First-principles data

TaCuLi2O4 in P2/c (element: O) was studied in r2SCAN, with a core hole, where its mean O 1s BE (with core hole) equals 529.99 eV and its range of O 1s core-level binding energies across sites equals 0.37 eV.

Within r2SCAN, with a core hole, PdNdKO3 in C2/m is found to have a mean O 1s BE (with core hole) of 528.68 eV and a range of O 1s core-level binding energies across sites of 0.92 eV.